•Si≡O3 defect near the SiO2/Si(001) interface, 3.1 Å into the amorphous SiO2 from interface 1, total charge 0, reaction: Si• + NH3 → Si-NH2 + H
functional: DFT-r2SCAN
remark: one path at one site in one model; the bonds that change differ from those named; not checked against measurements
ETS − E(DB⁰) − E(NH3, gas): -0.15 eV

near-interface Ge dangling bond backed by three Ge, GeO2 on Ge(001), 0.9 Å into the Ge from interface 1, total charge 0, reaction: among the atoms of Ge• + NH3, a step that breaks Ge-Ge and N-H and forms Ge-H and Ge-N
functional: LC-ωPBE
remark: one path at one site in one model; a more direct path may be much lower; an end point may not be fully relaxed; may include a change elsewhere in the stack; more than one step, with one saddle converged; not checked against measurements
ETS − E(DB⁰) − E(NH3, gas): 2.01 eV